| Crystal | Space group | Theory | Result |
|---|---|---|---|
| LiAlS2 | I-42d | LDA | depth of absorption at 30.4 nm by TDDFT 421.1 nm; depth of absorption at 58.4 nm by TDDFT 26.7 nm; reflectance at 30.4 nm by TDDFT 0.15 %; reflectance at 58.4 nm by TDDFT 5.8 %; depth of absorption at 30.4 nm over that at 58.4 nm 15.8 |
| ReIrB4 | P-6m2 | LDA | depth of absorption at 30.4 nm by TDDFT 25.2 nm; depth of absorption at 58.4 nm by TDDFT 5.7 nm; reflectance at 30.4 nm by TDDFT 1.27 %; reflectance at 58.4 nm by TDDFT 39.8 % |
| HCl | Cmc21 | LDA | depth of absorption at 30.4 nm by TDDFT 355.9 nm; depth of absorption at 58.4 nm by TDDFT 12.8 nm; reflectance at 30.4 nm by TDDFT 0.22 %; reflectance at 58.4 nm by TDDFT 5.9 %; depth of absorption at 30.4 nm over that at 58.4 nm 27.7 |
| ThIr2Si2 | P4/nmm | LDA | depth of absorption at 30.4 nm by TDDFT 22.6 nm; depth of absorption at 58.4 nm by TDDFT 9.6 nm; reflectance at 30.4 nm by TDDFT 1.36 %; reflectance at 58.4 nm by TDDFT 11.4 % |
| caesium magnesium bromide | Pm-3m | LDA | depth of absorption at 30.4 nm by TDDFT 119.8 nm; depth of absorption at 58.4 nm by TDDFT 15.7 nm; reflectance at 30.4 nm by TDDFT 0.37 %; reflectance at 58.4 nm by TDDFT 8.0 %; depth of absorption at 30.4 nm over that at 58.4 nm 7.6 |
| Rb2CrCl6 | I4/mmm | LDA | depth of absorption at 30.4 nm by TDDFT 79.5 nm; depth of absorption at 58.4 nm by TDDFT 8.2 nm; reflectance at 30.4 nm by TDDFT 0.46 %; reflectance at 58.4 nm by TDDFT 12.0 %; depth of absorption at 30.4 nm over that at 58.4 nm 9.7 |
| AgMg2InS4 | Cm | LDA | depth of absorption at 30.4 nm by TDDFT 46.1 nm; depth of absorption at 58.4 nm by TDDFT 21.6 nm; reflectance at 30.4 nm by TDDFT 0.13 %; reflectance at 58.4 nm by TDDFT 3.0 %; depth of absorption at 30.4 nm over that at 58.4 nm 2.1 |
| ThMoB4 | Cmmm | LDA | depth of absorption at 30.4 nm by TDDFT 20.3 nm; depth of absorption at 58.4 nm by TDDFT 8.5 nm; reflectance at 30.4 nm by TDDFT 1.36 %; reflectance at 58.4 nm by TDDFT 15.2 % |
| MnMoN2 | P63/mmc | LDA | depth of absorption at 30.4 nm by TDDFT 12.3 nm; depth of absorption at 58.4 nm by TDDFT 5.6 nm; reflectance at 30.4 nm by TDDFT 1.05 %; reflectance at 58.4 nm by TDDFT 20.6 % |
| Li2MgSiS4 | I-42m | r²SCAN | depth of absorption at 30.4 nm by TDDFT 450.0 nm; depth of absorption at 58.4 nm by TDDFT 24.6 nm; reflectance at 30.4 nm by TDDFT 0.14 %; reflectance at 58.4 nm by TDDFT 6.4 %; depth of absorption at 30.4 nm over that at 58.4 nm 18.3 |
| V6RhSi | Pm-3 | r²SCAN | depth of absorption at 30.4 nm by TDDFT 19.9 nm; depth of absorption at 58.4 nm by TDDFT 8.4 nm; reflectance at 30.4 nm by TDDFT 0.38 %; reflectance at 58.4 nm by TDDFT 22.5 % |
| Li2CaSn | Fm-3m | r²SCAN | depth of absorption at 30.4 nm by TDDFT 27.1 nm; depth of absorption at 58.4 nm by TDDFT 290.5 nm; reflectance at 30.4 nm by TDDFT 0.39 %; reflectance at 58.4 nm by TDDFT 0.10 % |
| TaTc2Be | Fm-3m | LDA | depth of absorption at 30.4 nm by TDDFT 9.0 nm; depth of absorption at 58.4 nm by TDDFT 6.7 nm; reflectance at 30.4 nm by TDDFT 1.73 %; reflectance at 58.4 nm by TDDFT 25.1 % |
| AcH3 | P63/m | LDA | depth of absorption at 30.4 nm by TDDFT 78.6 nm; depth of absorption at 58.4 nm by TDDFT 13.9 nm; reflectance at 30.4 nm by TDDFT 0.28 %; reflectance at 58.4 nm by TDDFT 2.9 %; depth of absorption at 30.4 nm over that at 58.4 nm 5.7 |
| LiBeAs | P4/nmm | LDA | depth of absorption at 30.4 nm by TDDFT 147.4 nm; depth of absorption at 58.4 nm by TDDFT 42.5 nm; reflectance at 30.4 nm by TDDFT 0.08 %; reflectance at 58.4 nm by TDDFT 4.7 %; depth of absorption at 30.4 nm over that at 58.4 nm 3.5 |
| CeCr2B6 | Immm | r²SCAN | depth of absorption at 30.4 nm by TDDFT 35.0 nm; depth of absorption at 58.4 nm by TDDFT 7.7 nm; reflectance at 30.4 nm by TDDFT 1.31 %; reflectance at 58.4 nm by TDDFT 20.5 % |
| europium hexaboride | Pm-3m | LDA | depth of absorption at 30.4 nm by TDDFT 34.6 nm; depth of absorption at 58.4 nm by TDDFT 13.4 nm; reflectance at 30.4 nm by TDDFT 1.29 %; reflectance at 58.4 nm by TDDFT 7.8 % |
| MgSiS4 | C2/m | LDA | depth of absorption at 30.4 nm by TDDFT 353.7 nm; depth of absorption at 58.4 nm by TDDFT 20.7 nm; reflectance at 30.4 nm by TDDFT 0.21 %; reflectance at 58.4 nm by TDDFT 10.0 %; depth of absorption at 30.4 nm over that at 58.4 nm 17.1 |
| HfCrB4 | Cmmm | LDA | depth of absorption at 30.4 nm by TDDFT 13.3 nm; depth of absorption at 58.4 nm by TDDFT 7.3 nm; reflectance at 30.4 nm by TDDFT 1.34 %; reflectance at 58.4 nm by TDDFT 33.8 % |
| CsBCl4 | I41/amd | LDA | depth of absorption at 30.4 nm by TDDFT 181.7 nm; depth of absorption at 58.4 nm by TDDFT 11.1 nm; reflectance at 30.4 nm by TDDFT 0.35 %; reflectance at 58.4 nm by TDDFT 8.1 %; depth of absorption at 30.4 nm over that at 58.4 nm 16.4 |
| HfRh6Si3P | P-6m2 | LDA | depth of absorption at 30.4 nm by TDDFT 12.9 nm; depth of absorption at 58.4 nm by TDDFT 7.6 nm; reflectance at 30.4 nm by TDDFT 1.61 %; reflectance at 58.4 nm by TDDFT 21.3 % |
| Cr2N | P-31m | LDA | depth of absorption at 30.4 nm by TDDFT 25.0 nm; depth of absorption at 58.4 nm by TDDFT 6.8 nm; reflectance at 30.4 nm by TDDFT 0.35 %; reflectance at 58.4 nm by TDDFT 18.7 % |
| cubic Laves phase TaBe2 | - | LDA | depth of absorption at 30.4 nm by TDDFT 16.4 nm; depth of absorption at 58.4 nm by TDDFT 16.0 nm; reflectance at 30.4 nm by TDDFT 0.69 %; reflectance at 58.4 nm by TDDFT 23.5 % |
| LiAlCl4 | I-4 | LDA | depth of absorption at 30.4 nm by TDDFT 478.4 nm; depth of absorption at 58.4 nm by TDDFT 13.6 nm; reflectance at 30.4 nm by TDDFT 0.24 %; reflectance at 58.4 nm by TDDFT 6.5 %; depth of absorption at 30.4 nm over that at 58.4 nm 35.2 |